DFT results

## Cu₆Au₅Ga (space group Cmmm)
DFT (r2SCAN) results
electrons per atom (filled shells, Cu 3d): 9.8
band centre from the Fermi level (filled shells, Cu 3d): -2.73 eV
electrons per atom (filled shells, Au 5d): 9.7
band centre from the Fermi level (filled shells, Au 5d): -4.98 eV
electrons per atom (filled shells, Ga 4s): 1.4
band centre from the Fermi level (filled shells, Ga 4s): -6.94 eV

## Cr₅Rh₆Al (space group Immm)
DFT (r2SCAN) results
plasma frequency: 2.81 eV
rms Fermi velocity: 2.28 ×10⁵ m/s
resistivity times mean free path: 15.8 ×10⁻¹⁶ Ω m²
lowest plasma frequency: 2.47 eV
highest plasma frequency: 3.07 eV
resistivity times mean free path along best axis: 13.1 ×10⁻¹⁶ Ω m²

## Pd₆AuH₃ (space group P1)
DFT (r2SCAN) results
electrons per atom (filled shells, Pd 4d): 9.3
band centre from the Fermi level (filled shells, Pd 4d): -2.34 eV
electrons per atom (filled shells, Au 5d): 9.7
band centre from the Fermi level (filled shells, Au 5d): -3.76 eV
electrons per atom (filled shells, H 1s): 1.0
band centre from the Fermi level (filled shells, H 1s): -7.35 eV

## TlPbGeTe₃ (space group P2₁/m)
r²SCAN+rVV10 results
states at the Fermi level per eV per atom of its element (Tl 6s): 0.009
states at the Fermi level per eV per atom of its element (Tl 6p): 0.035
states at the Fermi level per eV per atom of its element (Pb 6s): 0.034
states at the Fermi level per eV per atom of its element (Pb 6p): 0.026
states at the Fermi level per eV per atom of its element (Ge 4s): 0.13
states at the Fermi level per eV per atom of its element (Ge 4p): 0.097

## YV₂Ga₄ (space group I4/mmm)
DFT (r2SCAN) results
plasma frequency: 2.50 eV
rms Fermi velocity: 2.72 ×10⁵ m/s
resistivity times mean free path: 23.9 ×10⁻¹⁶ Ω m²
lowest plasma frequency: 2.01 eV
highest plasma frequency: 2.72 eV
resistivity times mean free path along best axis: 19.6 ×10⁻¹⁶ Ω m²

## Pd₃Si (space group I4̄)
DFT (r2SCAN) results
resistivity times mean free path along worst axis: 17.8 ×10⁻¹⁶ Ω m²

## Ca3Ag3AsP2 (space group P-62m)
DFT (r2SCAN) results
formation energy: -0.89 eV/atom

## Na₃Ag₃CuF₈ (space group C2/m)
DFT (r2SCAN) results
electron mass (along c): 6.2 m_e
electron mass (along b): 8.9 m_e

## Ba₂AgS₂I₂ (space group I4/mmm)
r²SCAN+rVV10 results
interband ε2 (3 eV): 0.20
interband ε2 (5 eV): 5.1

## La₂RuPd₃Ge₄ (space group P4̄m2)
DFT (r2SCAN) results
elastic constant (C11): 192 GPa
elastic constant (C12): 82.3 GPa
elastic constant (C13): 103 GPa
elastic constant (C33): 170 GPa
elastic constant (C44): 60.3 GPa
elastic constant (C66): 54.4 GPa

## ZrTi₂Au (space group Ama2)
DFT (r2SCAN) results
mean Bader basin volume (Zr): 17.0 Å³
mean Bader basin volume (Ti): 13.3 Å³
mean Bader basin volume (Au): 28.6 Å³

## WNi₆Sb (space group Pmm2)
DFT (r2SCAN) results
resistivity times mean free path along worst axis: 17.5 ×10⁻¹⁶ Ω m²

## Sr₂Ir₂CuSi₃ (space group Amm2)
DFT (r2SCAN) results
elastic constant (C11): 222 GPa
elastic constant (C12): 82.6 GPa
elastic constant (C13): 63.6 GPa
elastic constant (C22): 194 GPa
elastic constant (C23): 68.2 GPa
elastic constant (C33): 167 GPa

## CaReO4I (space group C2/m)
hybrid DFT (HSE06) results
calculated band gap: 2.67 eV

## LaMnF₅ (space group C2/c)
r²SCAN+U results
volume: 17.3 Å³/atom

## AgCuP2O6 (space group C2/c)
DFT (r2SCAN) results
mean Bader basin volume (Ag): 18.8 Å³
mean Bader basin volume (Cu): 15.0 Å³
mean Bader basin volume (P): 3.0 Å³
mean Bader basin volume (O): 15.0 Å³